## LaYTl<sub>2</sub>Te<sub>3</sub>S in Pm
GGA-PBEsol results
remark: doubtful
mean electronic relative permittivity: 9.601
long-wavelength refractive index (mean over directions): 3.099